According to hybrid DFT (HSE06), Nb substituting for W next to C substituting for Se in free-standing single-layer 2H-WSe₂ has a most stable charge state for EF at midgap of -1 e, a most positive stable charge state of 0.00 e and a most negative stable charge state of -1 e.